{"formula": "RhIrBaP2", "sg": "I-4m2", "case": "neutral Ir vacancy defect, simulation box of 25 atoms", "xc": "r²SCAN", "density of states within about 0.4 eV of the Fermi level [states/eV per atom]": 0.517}